{"compound": "protonolysis reaction SnCl2I2(g) + HI(g) → SnClI3(g) + HCl(g)", "method": "PBE0-D3(BJ)//ωB97X-D3(BJ)", "remark": "the same calculation in ωB97M-V missed its lab check on activation energies", "298 K activation enthalpy for the singlet channel measured from the separated-reactant asymptote [kJ mol⁻¹]": 53.5}
{"compound": "the gas-phase abstraction Ga(C2H5)3 + Br → Ga(C2H4)(C2H5)2 + HBr", "method": "ωB97M-V//ωB97X-D3(BJ)", "remark": "this method missed its lab check on activation energies; the saddle lies below the separated products", "ΔH‡ (298 K, doublet path, vs. separated reactants) [kJ mol⁻¹]": 8.0}
{"compound": "gas-phase oxidative addition Ru(CH3)Cp(CO) + H2O → RuH(CH3)Cp(OH)(CO)", "method": "r2SCAN-D4//ωB97X-D3(BJ)", "remark": "the same calculation in ωB97M-V missed its lab check on activation energies", "298 K activation enthalpy for the singlet channel measured from the separated-reactant asymptote [kJ mol⁻¹]": 10.2}
{"compound": "the gas-phase protolysis SnH2Cl2 + H2 → SnH3Cl + HCl", "method": "r2SCAN-D4//ωB97X-D3(BJ)", "remark": "the same calculation in ωB97M-V missed its lab check on activation energies", "298 K activation enthalpy for the singlet channel measured from the separated-reactant asymptote [kJ mol⁻¹]": 156.2}
{"compound": "protonolysis reaction AlH(CH3)2(g) + CH3CH2OH(g) → Al(CH3CH2O)(CH3)2(g) + H2(g)", "method": "PBE0-D3(BJ)//ωB97X-D3(BJ)", "remark": "the same calculation in ωB97M-V missed its lab check on activation energies", "298 K activation enthalpy for the singlet channel measured from the separated-reactant asymptote [kJ mol⁻¹]": -44.3}
{"compound": "gas-phase silylation Ni(tmeda)Cl2 + SiH4 → Ni(tmeda)(SiH3)Cl + HCl", "system": "tmeda: tetramethylethylenediamine", "method": "PW6B95-D3(BJ)//ωB97X-D3(BJ)", "remark": "not checked against measurements", "298 K activation enthalpy for the singlet channel measured from the separated-reactant asymptote [kJ mol⁻¹]": 138.8}
{"compound": "oxidative addition reaction MoCl4 + H2S → MoH(SH)Cl4 in the gas phase", "method": "ωB97M-V//ωB97X-D3(BJ)", "remark": "this method missed its lab check on activation energies", "ΔH‡ (298 K, triplet path, vs. separated reactants) [kJ mol⁻¹]": 241.2}
{"compound": "bimolecular gas-phase abstraction step NH2 + Sn(CH3)4 → NH3 + Sn(CH2)(CH3)3", "method": "CCSD(T)//ωB97X-D3(BJ)", "remark": "the same calculation in ωB97M-V missed its lab check on activation energies; its basis overbinds saddles with such heavy atoms, so the barrier is probably too low", "ΔH‡ (298 K, doublet path, vs. separated reactants) [kJ mol⁻¹]": 34.7}